Simulation summary

Within DFT (r2SCAN), a N-on-B substitution in LaMn2BSi2 (space group P4/mmm) (1 in 4) (remark: doubtful: the cells may be in different spin or electronic states, so their differences needn't come from the stated change) is found to have a substitution energy of -1.9 eV. A Pb-on-Al substitution (next to 8 Al and 4 W) in W2RuAl5 (space group P4/mmm) (1 in 20) was studied in DFT (r2SCAN), where its density of states within about 0.4 eV of the Fermi level equals 0.552 states/eV per atom. An isolated sheet of Sn2GeS2Se4 (space group C2/m) (2 layers) was studied in HSE06+D3 (remark: doubtful: differences from other cells or methods may come from unequal k-meshes, smearings or other settings), where its calculated band gap equals 1.2 eV. Within DFT (r2SCAN), a H-on-O substitution (site 3 of 9) in Cu3Mo2O9 (space group P-1) (1 in 18) is found to have a largest spin moment on one atom of 0.618 μB. Within DFT (PBEsol), neutral Ag on the Cl site (5-fold site) in CsAgCl3 (space group I4/mmm) (40-atom cell, from the pure elements) is found to have a defect formation energy of 1.5 eV. Within DFT (r2SCAN), a Ga-on-In substitution in Zr4InN2 (space group Cmcm) (1 in 4) is found to have a density of states within about 0.4 eV of the Fermi level of 0.367 states/eV per atom. Ru2Co3Ni (space group P3m1) was studied in DFT (r2SCAN), where its density of states within about 0.2 eV of the Fermi level equals 0.819 states/eV per atom, its spin polarisation near the Fermi level equals -25.12 % and its largest spin moment on one atom equals 1.914 μB. Pt14BiSi20 (space group Pm) (middle pair) was studied in hybrid DFT (HSE06), where its density of states within about 0.4 eV of the Fermi level equals 0.240 states/eV per atom. The (100) surface of In2AlAs2Sb (space group I-4m2) (8.6 Å film) was studied in hybrid DFT (HSE06), where its calculated smallest direct gap equals 1.328 eV. Within hybrid DFT (HSE06), a Cl-on-Se substitution (site 1 of 6) in TaMo3Se6Te2 (space group P3m1) (1 in 18) is found to have a largest spin moment on one atom of 0.475 μB. A neutral Co interstitial in CaCoF5 (space group C2/c) (28-atom cell) was studied in DFT (PBEsol) (remark: not the ground state), where its calculated widest gap near the Fermi level equals 0.634 eV and its calculated gap between filled and empty levels equals 0.019 eV. An I-on-Te substitution (site 1 of 3) in ZrTe3 (space group P21/m) (1 in 24) was studied in r²SCAN+rVV10, where its substitution energy equals -0.4 eV. Sn3Pb5S2Se4Te2 (space group I4/mmm) was studied in DFT (r2SCAN), where its density equals 7.131 g/cm³, its mean distance to the nearest neighbour equals 2.989 Å, its lattice constant a equals 6.193 Å, its lattice constant c equals 24.61 Å, its mean distance from Sn to its 6 nearest neighbours equals 3.077 Å and its mean distance from Pb to its 6 nearest neighbours equals 3.099 Å. Within DFT (PBEsol), the (101) surface of Ba5Mg4In4 (space group C2/m) (4.7 Å film) is found to have a surface energy of 0.6 J/m2. Within MS-B86bl, CrCuAl2 (space group P4/mmm) is found to have a density of states within about 0.4 eV of the Fermi level of 0.487 states/eV per atom, a spin polarisation near the Fermi level of 11.75 % and a largest spin moment on one atom of 2.391 μB. A (100) slab of K2NiCl4 (space group I4/mmm) (11.8 Å film) was studied in hybrid DFT (HSE06) (remark: doubtful: the cells may be in different spin or electronic states, so their differences needn't come from the stated change), where its calculated band gap equals 2.7 eV. Within DFT (r2SCAN), Hf3RuPd2 (space group P4/mmm) is found to have a lattice constant a of 3.216 Å, a lattice constant c of 10.26 Å, a density of 13.29 g/cm³, a mean distance to the nearest neighbour of 2.825 Å and a shortest distance between two atoms of 2.801 Å. Within GAM, Ge substituting for Al in Ag2AlTeSe4 (space group P1) (1 in 4) (remark: doubtful: it includes the strain energy of another functional's geometry) is found to have a substitution energy of -0.2 eV. A (110) slab of GaBi2 (space group I4/mmm) (13.2 Å film) was studied in r²SCAN+SOC, where its work function equals 4.0 eV. Within HISS, Zr2AgAl2 (space group P4/mbm) is found to have a density of states within about 0.2 eV of the Fermi level of 0.292 states/eV per atom. Co3PdNi (space group R3m) was studied in DFT (PBEsol), where its net moment equals 1.2 μB/atom. Within hybrid DFT (HSE06), the (100) surface of Mn5ZnGa2 (space group I4/mmm) (5.6 Å film) is found to have a net moment of 2.3 μB/atom. Li4NbFe3O12 (space group P2) was studied in r²SCAN+rVV10 (remark: not the ground state), where its calculated widest gap near the Fermi level equals 0.334 eV and its calculated gap between filled and empty levels equals 0.334 eV. The (100) surface of K2CaSn2S4 (space group C2/m) (13.0 Å film) was studied in TM (remark: doubtful: it includes the strain energy of another functional's geometry), where its surface energy equals 0.3 J/m2.